DFT results

amorphous form of InGaZnO<sub>4</sub>, Ga atom (bonded to 5 O; 3.97 Å from the defect) at an O vacancy (charge +2; the missing O was bonded to 2 In and 1 Ga; nearest metals Ga at 2.4 Å, In at 2.5 Å, In at 2.5 Å, Ga at 3.0 Å and Zn at 3.1 Å); r2SCAN meta-GGA (remark: not checked against measurements; a learned potential made the glass; without the cell's charged background, about 0.2 eV higher per unit of positive charge; with the core hole its sign may differ); initial-state chemical shift of the Ga 1s binding energy from its mean in the defect-free film: 0.28 eV; initial-state contribution to the Ga 1s binding energy shift, referenced to the same atom with no defect present: 0.17 eV
amorphous Ga2O3, Ga atom (bonded to 4 O; to 5 O without the defect; 3.86 Å from the defect) at an O vacancy holding one H (charge +1; as H on metal; the missing O was bonded to 3 Ga; nearest metals Ga at 1.7 Å, Ga at 1.9 Å, Ga at 2.1 Å, Ga at 3.3 Å and Ga at 3.4 Å); r2SCAN meta-GGA (remark: not checked against measurements; a learned potential made the glass; without the cell's charged background, about 0.2 eV higher per unit of positive charge; with the core hole its sign may differ); initial-state chemical shift of the Ga 1s binding energy from its mean in the defect-free film: 0.54 eV; initial-state contribution to the Ga 1s binding energy shift, referenced to the same atom with no defect present: 0.43 eV
amorphous oxide with a metal composition of In:Ga:Zn = 1:3:2, Ga atom (bonded to 4 O; 2.86 Å from the defect) at interstitial H (charge -1; as H on metal; nearest metals In at 1.7 Å, Zn at 1.9 Å, Ga at 2.3 Å, Ga at 2.9 Å and In at 3.3 Å); r2SCAN meta-GGA (remark: not checked against measurements; a learned potential made the glass; usually not the lowest form at this charge; without the cell's charged background, about 0.2 eV higher per unit of positive charge; with the core hole its sign may differ); initial-state chemical shift of the Ga 1s binding energy from its mean in the defect-free film: 0.07 eV; initial-state contribution to the Ga 1s binding energy shift, referenced to the same atom with no defect present: -0.09 eV
amorphous oxide with a metal composition of In:Ga:Zn = 3:2:1, Ga atom (bonded to 4 O; 3.18 Å from the defect) at interstitial H (charge -1; as a hydroxyl; nearest metals In at 2.6 Å, In at 2.7 Å, In at 2.9 Å, In at 2.9 Å and Ga at 3.2 Å); r2SCAN meta-GGA (remark: not checked against measurements; a learned potential made the glass; it may ionize in a larger cell; metals trap two of the electrons, and in HSE06 such forms are almost never as stable as charge +1; without the cell's charged background, about 0.2 eV higher per unit of positive charge; with the core hole its sign may differ); initial-state chemical shift of the Ga 1s binding energy from its mean in the defect-free film: 0.24 eV; initial-state contribution to the Ga 1s binding energy shift, referenced to the same atom with no defect present: -0.10 eV
amorphous indium gallium oxide with an atomic In:Ga ratio of 1:5, Ga atom (with a share of the trapped electrons; neighbours O at 1.92, 1.96, 2.03 and 2.18 Å; nearest metal Ga at 2.48 Å; 4.47 Å from the defect) at interstitial H (charge -1; as a hydroxyl; nearest metals Ga at 2.4 Å, Ga at 2.4 Å, In at 2.5 Å, In at 2.6 Å and Ga at 3.0 Å); r2SCAN meta-GGA (remark: not checked against measurements; a learned potential made the glass; metals trap two of the electrons, and in HSE06 such forms are almost never as stable as charge +1; without the cell's charged background, about 0.2 eV higher per unit of positive charge; with the core hole its sign may differ); initial-state chemical shift of the Ga 1s binding energy from its mean in the defect-free film: 0.18 eV; initial-state contribution to the Ga 1s binding energy shift, referenced to the same atom with no defect present: -0.29 eV
amorphous gallium zinc oxide with an atomic Ga:Zn ratio of 5:1, Ga atom (bonded to 4 O; 3.69 Å from the defect) at interstitial H (charge +1; as a hydroxyl; nearest metals Ga at 2.4 Å, Zn at 2.4 Å, Ga at 2.6 Å, Ga at 3.1 Å and Ga at 3.2 Å); r2SCAN meta-GGA (remark: not checked against measurements; a learned potential made the glass; without the cell's charged background, about 0.2 eV higher per unit of positive charge; with the core hole its sign may differ); initial-state chemical shift of the Ga 1s binding energy from its mean in the defect-free film: 0.44 eV; initial-state contribution to the Ga 1s binding energy shift, referenced to the same atom with no defect present: 0.24 eV
amorphous oxide with a metal composition of In:Ga:Zn = 1:2:1, Ga atom (bonded to 5 O; 2.71 Å from the defect) at an O vacancy holding one H (charge +1; as H on metal; the missing O was bonded to 1 Ga and 3 Zn; nearest metals Zn at 1.7 Å, Zn at 1.9 Å, Zn at 2.1 Å, Ga at 2.7 Å and In at 3.5 Å); r2SCAN meta-GGA (remark: not checked against measurements; a learned potential made the glass; without the cell's charged background, about 0.2 eV higher per unit of positive charge; with the core hole its sign may differ); initial-state chemical shift of the Ga 1s binding energy from its mean in the defect-free film: -0.02 eV; initial-state contribution to the Ga 1s binding energy shift, referenced to the same atom with no defect present: 0.55 eV
amorphous gallium zinc oxide with an atomic Ga:Zn ratio of 1:1, Ga atom (bonded to 4 O; 2.90 Å from the defect) at interstitial H (charge +1; as a hydroxyl; nearest metals Ga at 2.4 Å, Ga at 2.4 Å, Ga at 2.9 Å, Ga at 3.1 Å and Ga at 3.7 Å); r2SCAN meta-GGA (remark: not checked against measurements; a learned potential made the glass; without the cell's charged background, about 0.2 eV higher per unit of positive charge; with the core hole its sign may differ); initial-state chemical shift of the Ga 1s binding energy from its mean in the defect-free film: -0.07 eV; initial-state contribution to the Ga 1s binding energy shift, referenced to the same atom with no defect present: 0.13 eV